Compound; Space group; System; Method; Calculated energy gap [eV]
CdZn4Lu6Si; Cmmm; in the Sc6Zn4CdSi lattice; BEEF-vdW; 0.00
hexagonal Ni3N; -; (10-10) biaxial strain, ε = +3%; HISS; 0.00